- N₂H₄ over W(110) half covered by a (2×1) O adlayer in threefold hollows, coverage 0.88 per nm², intact: rev-vdW-DF2 d_min(N_ads-W_surf) 2.29 Å